r2SCAN meta-GGA run on LiSnBr3 (P2_1/m) finished: minimum interatomic distance = 2.531 angstrom
r2SCAN meta-GGA run on Hf2Zr2VN5 (C2/m) finished: minimum interatomic distance = 2.145 angstrom
r2SCAN meta-GGA run on Hg3Zn2Se2Te3 (Cm) finished: minimum interatomic distance = 2.473 angstrom
r2SCAN meta-GGA run on V6Mo (C2/m) finished: minimum interatomic distance = 2.540 angstrom
HSE06 hybrid DFT run on RuInO4 (P2/c) (remark: not the ground state) finished: minimum interatomic distance = 1.868 angstrom
r2SCAN meta-GGA run on Ca3Sc2HfAs6 (C2/m) finished: minimum interatomic distance = 2.721 angstrom
DFT (PBEsol) run on Fe2Zr2CSi2 (C2/m) finished: minimum interatomic distance = 1.752 angstrom
HSE06 hybrid DFT run on B-Ta2O5 (C2/c) finished: minimum interatomic distance = 1.834 angstrom
r2SCAN meta-GGA run on TaNbCo2 (P2_1/m) finished: minimum interatomic distance = 2.523 angstrom
r2SCAN meta-GGA run on GeTe2 (C2/c) finished: minimum interatomic distance = 2.605 angstrom
r2SCAN meta-GGA run on Mg2GeSi2O8 (C2/m) finished: minimum interatomic distance = 1.612 angstrom
r2SCAN meta-GGA run on CaIrGaAl (C2/m) finished: minimum interatomic distance = 2.505 angstrom
r2SCAN meta-GGA run on In4GaAs4Sb (Cm) finished: minimum interatomic distance = 2.474 angstrom
r2SCAN meta-GGA run on K2IrCl2Br4 (C2/m) finished: minimum interatomic distance = 2.321 angstrom
HSE06 hybrid DFT run on Cs2Cd2OSe2 (C2/m) finished: minimum interatomic distance = 2.117 angstrom
r2SCAN meta-GGA run on Ba8AuIn2 (C2/m) finished: minimum interatomic distance = 3.439 angstrom